Computed values

Compound, Symmetry, Case, Theory, Remark, Base-10 logarithm of the number of vacancies per host atom needed to bind half of the carbon atoms at 100 °C, Base-10 logarithm of the number of vacancies per host atom needed to bind half of the carbon atoms at 400 °C, Base-10 logarithm of the number of vacancies per host atom needed to bind half of the carbon atoms at 800 °C
orthorhombic MoN, Pnma, one C atom captured by the Mo monovacancy, r2SCAN+rVV10 on rescaled r2SCAN geometries, not checked against measurements, -11.2, -6.1, -3.7